zinc-blende ZnTe, diffusion of tellurium-site arsenic via tellurium vacancies, charge state +1 by HSE06 hybrid DFT -> three-dimensional migration energy 2.08 eV, maximum saddle-point energy of jumps in which the solute moves 2.08 eV
wurtzite AlN, interstitial iron diffusion, charge state 0, unpaired electrons: 2 by r2SCAN meta-GGA (remark: 2 of the search's elastic bands or relaxations gave no result, which could hide a lower path; this method missed its lab check) -> diffusion barrier in the (0 0 1) plane 1.08 eV
ordered zinc-blende InGaAs2, interstitial chromium diffusion, charge state +1, unpaired electrons: 5 by HSE06 hybrid DFT -> migration energy in the (0 0 1) plane 0.42 eV
HfO2 [Pca21], Br migration by the interstitial mechanism, polar orthorhombic, charge -1 by r2SCAN meta-GGA (remark: In r2SCAN a form with the displaced host atom further from the guest, or the host further rearranged, lies up to 0.3 eV below the lowest compact form) -> E_m along [0 0 1] 1.09 eV, diffusion barrier in the (0 1 0) plane (upper limit) 1.33 eV, upper-bound estimate of the three-dimensional migration energy barrier 3.08 eV
rhombohedral MgCdTe2 [R3m, no. 160], interstitial magnesium diffusion, ion charge: 2, path: the easiest by HSE06 on a learned potential's paths -> migration barrier E_m 0.74 eV
ordered ferroelectric HfZrO4, interstitial lithium diffusion, charge state +1 by CCSD(T) embedded in RPA+ (remark: this method missed its lab check) -> E_m along [1 0 0] 1.20 eV
YF3 [Pnma], Sb migration by the interstitial mechanism, orthorhombic, charge +3 by HSE06 hybrid DFT -> E_m along [0 1 0] 1.30 eV
rock-salt TiC, diffusion of titanium-site tin via titanium vacancies by r2SCAN meta-GGA (remark: The search reached its limit of time before it had tried every likely hop, so a lower path is likelier than usual; In r2SCAN the search met a form with two or more host atoms on other elements' sites, 4.6 eV under the path's top; The C atoms round a vacancy of Ti can bond to each other in many ways, of which a search meets only some) -> three-dimensional migration energy 5.61 eV